Simulation summary

Formula, System, Functional, Remark, Result
CF₂ adsorbate on hexagonal La₂O₃(0001) bearing 10.0 OH per nm² from hydroxylation, "molecular adsorption, coverage 0.83 nm⁻²", HSE06-D3//r²SCAN+rVV10, "not checked against measurements; one of several forms of this termination; the surface is metastable, as it has a lower form; at best metastable, as a reacted form is lower in r2SCAN+rVV10; a bond of the surface opens", adsorption energy (negative if bound) -1.78 eV
"atomic N adsorbed on bare CoSi2(111), ending in a Si-Co-Si trilayer", coverage of 0.91 nm⁻², r²SCAN+rVV10 in VASP, not checked against measurements; a bond of the surface opens, adsorption energy (negative if bound) -5.39 eV; adsorption energy (against half a free N2 molecule) -0.61 eV
RuCl₂(CO)₃ adsorbed on Ru/Si-terminated CsCl-type RuSi(110), -, rev-vdW-DF2, this method missed its lab check, "adsorption energy (negative if bound) -3.15 eV; formation energy (against Ru(s), CH4(g), H2O(g), HCl(g) and H2(g)) 2.88 eV"
"CF₂ on the chlorinated monoclinic HfO₂ (-111) surface (Cl: 2.3 terminal, 6.9 bridging per nm²)", "molecular adsorption, coverage 0.76 nm⁻²", ωB97M-V//r²SCAN+rVV10, "not checked against measurements; at best metastable, as a reacted form is lower in r2SCAN+rVV10", adsorption energy (negative if bound) -0.18 eV